Simulation summary

| formula | space group | functional | real part of the relative permittivity at 633 nm | imaginary part of the relative permittivity at 633 nm |
|---|---|---|---|---|
| tetragonal Ca1 In4 La3 | P4/mmm | r²SCAN | -6.2 | 24 |